{"compound": "CdHgSTe", "space_group": "No. 160", "method": "PBEsol", "remark": "without LO-TO splitting", "highest phonon wavenumber at q = 0 (without LO–TO splitting) [cm^-1]": 258}